DFT results

## C2Hf4SbTe (P-6m2, hexagonal), B-for-C substitution, on 1 of 8 sublattice sites
rVV10 results
density of states within about 0.4 eV of the Fermi energy: 0.365 states/eV per atom